Formula, Symmetry, Method, Debye temperature derived from elastic moduli [K]
orthorhombic barium platinate (BaPtO3), "Cmcm, orthorhombic", PBEsol, 363.8
rhombohedral Al2AsB4N5, "R3, rhombohedral", PBEsol, 898.2